DFT results

AlAs (aluminum arsenide) (F4̄3m, #216), non-dissociated screw dislocation, 1/2⟨110⟩ dislocation, line along ⟨110⟩, most stable core structure found, dipole array with a core–core distance of 19 Å by r2SCAN (remark: not checked against measurements; a split core, whose energy depends on the cell; the lowest core is split in two, so its energy depends on the cell) -> E_core (r_c = b, mean of two inequivalent cores) 0.426 eV/Å, average dislocation energy per unit length for two non-identical cores, core and elastic terms included 0.788 eV/Å